{"formula": "bilayer of GaSe-type Ga2SSe (S-Ga-Ga-Se from the bottom) on SnS2 sliding from AbC AccA to AbC BaaB stacking", "case": "stacking listed bottom to top, anions in uppercase, layers strained to a common in-plane lattice constant", "xc": "rev-vdW-DF2", "remark": "not checked against measurements", "a-axis lattice constant [Å]": 3.685, "change in the potential step ΔV = V(vacuum above) − V(vacuum below) [mV]": -54.9, "switchable out-of-plane polarization P_2D (half the absolute change in dipole per area) [pC/m]": 0.243}
{"formula": "a 6-layer stack of WS2 in AbA CaC BcB CaC AbA BcB stacking", "case": "sites lettered from the bottom, anions in capitals", "xc": "optB86b-vdW", "remark": "not checked against measurements", "fixed lattice constant (a = a_monolayer) [Å]": 3.168, "out-of-plane potential difference (top minus bottom, in vacuum) [mV]": -57.8, "perpendicular 2D polarization P⊥ (positive from bottom to top) [pC/m]": -0.512}